Simulation summary

Crystal & Symmetry & Case & Functional & Result \\
\hline
NaMnFeO3 & C222 & - & r²SCAN+U & net magnetic moment 0.0 μB per atom \\
Ho$_{3}$Mg$_{3}$PdIn$_{2}$ intermetallic & P$\bar{6}$2m & - & r²SCAN & volume 24 Å³ per atom \\
Ca2 O12 Si3 Sn2 & I4$_{1}$/acd & compare: mixture & DFT-LDA & volume in LDA 11.54 Å³ per atom; formation energy in LDA -2.865 eV per atom \\
Hf$_{2}$Ga intermetallic & I4/mcm & - & r²SCAN & formation energy -0.5 eV per atom \\